Calculated properties

At the LDA on r2SCAN+rVV10 geometries level, an unsupported (001) nanosheet comprising 6 cationic layers of orthorhombic Pca21-ZrO2 (polar direction c, 1×2 lateral cell, positive face capped with 2 OH⁻ and negative face with 2 H⁺, 1 Be atoms on the Zr sublattice and 1 vacant O site per 53 Å² cell, dopants confined to the outermost cation layer of the negative-polarity face) (remark: the same calculation in r2SCAN+rVV10 missed its lab check; includes a rearrangement of a face with the dopants in the middle) shows a segregation energy per Be atom from the film center, negative if favored of -1.388 eV per Be.